Within DFT-HSE06, the V_N^{0} defect (site 2 of 4) in AlW2NbN4 (space group Pm, No. 6) (32-atom cell, chemical potentials of the pure elements) (remark: doubtful: it includes the strain energy of another functional's geometry) is found to have a formation energy E_f of 1.4 eV.
The Ag_Sn^{0} defect (site 1 of 2) in Sn3GaAg12 (space group P4/mmm, No. 123) (32-atom cell, chemical potentials of the pure elements) was studied in AM05 (remark: doubtful: it includes the strain energy of another functional's geometry), where its formation energy E_f equals 0.3 eV.
Within r2SCAN+SOC, the V_Sc^{0} defect (next to 2 As, 1 Ge and 3 Te) in Sc4GeAsTe2 (space group P2/m, No. 10) (32-atom cell, chemical potentials of the pure elements) (remark: doubtful: it includes the strain energy of another functional's geometry) is found to have a formation energy E_f of 2.7 eV.
Within WC, the V_Ba^{0} defect (9-fold site) in Ti4Ba3O9 (space group R-3m, No. 166) (32-atom cell, chemical potentials of the pure elements) (remark: doubtful: it includes the strain energy of another functional's geometry) is found to have a formation energy E_f of 2.1 eV.